Computed values

orthorhombic Ga3NbRu4 [Pmmm]; r2SCAN; unscreened Drude plasma frequency ħω_p 4.41 eV; minimum principal-axis bare plasma energy ħω_p,min 3.53 eV; energy of the lowest-lying plasmon 21.79 eV; solar absorptance αs (opaque) 48 %; daylight transmittance of a 10 nm film 19 %; width of the energy range where the principal components of Re ε differ in sign 0.00 eV
cubic O7Pt2Zn2 [Fd-3m]; r2SCAN; g(EF) 0.57 per eV per atom